First-principles data

Within r2SCAN+rVV10, LiNa2Se4Ta (space group P-42m) is found to have an average Bader volume of Na of 11.2 Å^3, an average Bader volume of Li of 3.9 Å^3, an average Bader volume of Ta of 16.3 Å^3 and an average Bader volume of Se of 47.4 Å^3.
Within r2SCAN+rVV10, C15H12N2O2 (space group P-1) is found to have an average Bader volume of C of 9.7 Å^3, an average Bader volume of H of 6.4 Å^3, an average Bader volume of O of 18.2 Å^3 and an average Bader volume of N of 13.7 Å^3.
Within r2SCAN+rVV10, TlSrO2Br (space group P21/m) is found to have an average Bader volume of Tl of 20.7 Å^3, an average Bader volume of Sr of 18.4 Å^3, an average Bader volume of Br of 43.0 Å^3 and an average Bader volume of O of 17.0 Å^3.
Y5ZnSe4 (space group I4/m) was studied in r2SCAN, where its average Bader volume of Y equals 16.5 Å^3, its average Bader volume of Zn equals 33.1 Å^3 and its average Bader volume of Se equals 31.9 Å^3.
AuCeSb2 (space group P4/nmm) was studied in r2SCAN+rVV10, where its average Bader volume of Ce equals 21.1 Å^3, its average Bader volume of Au equals 22.1 Å^3 and its average Bader volume of Sb equals 28.5 Å^3.
Within r2SCAN, Ag5Pd5Sr2 (space group Pmmm) is found to have an average Bader volume of Sr of 19.0 Å^3, an average Bader volume of Pd of 21.0 Å^3 and an average Bader volume of Ag of 19.2 Å^3.
Within r2SCAN, barium platinate (BaPtO3) (space group P6_3cm) is found to have an average Bader volume of Ba of 23.9 Å^3, an average Bader volume of Pt of 13.1 Å^3 and an average Bader volume of O of 13.5 Å^3.
Within r2SCAN+rVV10, CsTl2PbCl5 (space group Immm) is found to have an average Bader volume of Cs of 42.6 Å^3, an average Bader volume of Tl of 33.6 Å^3, an average Bader volume of Pb of 22.3 Å^3 and an average Bader volume of Cl of 34.5 Å^3.
C16H21BrO (space group P21) was studied in r2SCAN+rVV10, where its average Bader volume of C equals 9.2 Å^3, its average Bader volume of H equals 6.9 Å^3, its average Bader volume of O equals 13.6 Å^3 and its average Bader volume of Br equals 36.2 Å^3.
Within r2SCAN, Y2CuGa5 (space group I4mm) is found to have an average Bader volume of Y of 15.8 Å^3, an average Bader volume of Cu of 18.1 Å^3 and an average Bader volume of Ga of 20.6 Å^3.
Within r2SCAN, CaMg2Ga4 (space group C2/c) is found to have an average Bader volume of Ca of 14.8 Å^3, an average Bader volume of Mg of 7.7 Å^3 and an average Bader volume of Ga of 28.8 Å^3.
I7Rh3Se (space group P3m1) was studied in r2SCAN+rVV10, where its average Bader volume of Rh equals 16.4 Å^3, its average Bader volume of Se equals 26.3 Å^3 and its average Bader volume of I equals 35.8 Å^3.
AgNbS4Ta (space group P3m1) was studied in r2SCAN+rVV10, where its average Bader volume of Ag equals 19.4 Å^3, its average Bader volume of Ta equals 12.9 Å^3, its average Bader volume of Nb equals 13.0 Å^3 and its average Bader volume of S equals 21.4 Å^3.
Within r2SCAN, AgLiMg3 (space group Cmcm) is found to have an average Bader volume of Li of 3.9 Å^3, an average Bader volume of Mg of 13.2 Å^3 and an average Bader volume of Ag of 52.2 Å^3.
Ga4Hf2Y (space group I4/mmm) was studied in r2SCAN, where its average Bader volume of Y equals 16.5 Å^3, its average Bader volume of Hf equals 16.8 Å^3 and its average Bader volume of Ga equals 21.4 Å^3.
S27Sb17 (space group P1) was studied in r2SCAN+rVV10, where its average Bader volume of Sb equals 21.4 Å^3 and its average Bader volume of S equals 27.7 Å^3.
Within r2SCAN, Ti2Pd2InAl (space group P-6m2) is found to have an average Bader volume of Ti of 11.7 Å^3, an average Bader volume of Pd of 23.0 Å^3, an average Bader volume of In of 18.0 Å^3 and an average Bader volume of Al of 11.1 Å^3.
Cu2ScY3 (space group Pmc2_1) was studied in r2SCAN, where its average Bader volume of Y equals 21.1 Å^3, its average Bader volume of Sc equals 17.5 Å^3 and its average Bader volume of Cu equals 32.4 Å^3.
Fr3O9Sb5 (space group P31m) was studied in r2SCAN+rVV10, where its average Bader volume of Fr equals 42.6 Å^3, its average Bader volume of Sb equals 25.6 Å^3 and its average Bader volume of O equals 18.7 Å^3.
Within r2SCAN, CInLa2Y (space group P4/mmm) is found to have an average Bader volume of La of 25.0 Å^3, an average Bader volume of Y of 19.3 Å^3, an average Bader volume of In of 48.4 Å^3 and an average Bader volume of C of 19.3 Å^3.
MoNi2Rh (space group I-4m2) was studied in r2SCAN, where its average Bader volume of Mo equals 12.9 Å^3, its average Bader volume of Ni equals 11.0 Å^3 and its average Bader volume of Rh equals 14.9 Å^3.
CaNi2Zn3 (space group P6/mmm) was studied in r2SCAN, where its average Bader volume of Ca equals 13.5 Å^3, its average Bader volume of Ni equals 15.5 Å^3 and its average Bader volume of Zn equals 15.9 Å^3.
Within r2SCAN, Ni2Sc5Te2 (space group Pnma) is found to have an average Bader volume of Sc of 13.2 Å^3, an average Bader volume of Ni of 23.7 Å^3 and an average Bader volume of Te of 37.5 Å^3.
Within r2SCAN, CdO2Zn (space group Pmn2_1) is found to have an average Bader volume of Cd of 16.7 Å^3, an average Bader volume of Zn of 10.8 Å^3 and an average Bader volume of O of 13.8 Å^3.
F6HgLiPd (space group P4_2nm) was studied in r2SCAN, where its average Bader volume of Li equals 3.3 Å^3, its average Bader volume of Hg equals 18.0 Å^3, its average Bader volume of Pd equals 12.5 Å^3 and its average Bader volume of F equals 14.2 Å^3.
Sc4Cu3Ag (space group Pmmm) was studied in r2SCAN, where its average Bader volume of Sc equals 11.7 Å^3, its average Bader volume of Cu equals 22.9 Å^3 and its average Bader volume of Ag equals 26.0 Å^3.
ThPd5Cu2 (space group I4/mmm) was studied in r2SCAN, where its average Bader volume of Th equals 18.6 Å^3, its average Bader volume of Pd equals 17.0 Å^3 and its average Bader volume of Cu equals 11.4 Å^3.
CaF5La (space group C2/c) was studied in r2SCAN, where its average Bader volume of Ca equals 12.6 Å^3, its average Bader volume of La equals 17.1 Å^3 and its average Bader volume of F equals 13.8 Å^3.
Within r2SCAN, La3Pd4Zn7 (space group C2/m) is found to have an average Bader volume of La of 21.6 Å^3, an average Bader volume of Pd of 22.3 Å^3 and an average Bader volume of Zn of 16.3 Å^3.
K3Pu3S8Sn (space group R-3m) was studied in r2SCAN+rVV10, where its average Bader volume of K equals 21.5 Å^3, its average Bader volume of Pu equals 20.5 Å^3, its average Bader volume of Sn equals 16.2 Å^3 and its average Bader volume of S equals 32.8 Å^3.
Ba2CuRhSb2 (space group P-6m2) was studied in r2SCAN+rVV10, where its average Bader volume of Ba equals 28.0 Å^3, its average Bader volume of Rh equals 27.3 Å^3, its average Bader volume of Cu equals 20.7 Å^3 and its average Bader volume of Sb equals 34.4 Å^3.
Hf7AuC5 (space group Cmcm) was studied in r2SCAN, where its average Bader volume of Hf equals 12.6 Å^3, its average Bader volume of Au equals 27.3 Å^3 and its average Bader volume of C equals 14.4 Å^3.